Simulation summary

Compound	Symmetry	System	Functional	Remark	Energy difference ΔE vs. the rock salt (B1) structure [meV atom⁻¹]
NaCl-type HgSe	-	initialized in the I4/mmm phase	HSE12	doubtful: it includes the strain energy of another functional's geometry	-0.020
HgO	P63mc	-	MS-PBEl	-	-60.67
TiC	P-6m2	-	rSCAN	doubtful: it includes the strain energy of another functional's geometry	734.7